DFT results

[DFT-PBE] CaNiGeH in P4/nmm, Ga substitutional on Ge (GaGe), doped with 25% gallium: near-Fermi-level density of states (DOS, window half-width ≈ 0.4 eV) = 0.377 states/eV per atom
[DFT-r2SCAN] MoSi2-type Hf2Cu(001) slab in I4/mmm, 5.5 Å thick film: vacuum work function = 3.84 eV
[HSE06@PBE] Si(111) slab, slab thickness 6.3 Å, H-passivated: ionization energy = 5.27 eV
[DFT-PBE] ZrWC in P3m1, Ti substituting for Zr, 1 in 9: near-Fermi-level density of states (DOS, window half-width ≈ 0.4 eV) = 0.543 states/eV per atom
[PBEsol+U] chalcopyrite CuInS2 in I-42d, (110) surface, 9.9 Å film (remark: doubtful: it includes the strain energy of another functional's geometry): surface energy = 0.50 J/m²
[WC] HfZrN2 (hafnium zirconium nitride) in P-6m2, (11-20)-oriented surface, 9.5 Å thick film: near-Fermi-level density of states (DOS, window half-width ≈ 0.2 eV) = 0.498 states/eV per atom
[vdW-DF-C09] Ta4NbC5 (tantalum niobium carbide) in C2/m, (100)-oriented surface, 4.6 Å thick film: calculated band gap = 0.00 eV
[PBE+D3(BJ)] SnO (tin oxide) in Pmn21, sheet, 2L: electron affinity (EA) = 3.14 eV [lab value: SnO (P4/nmm): electron affinity 3.8 eV (printed film about 4 nm thick, UPS)]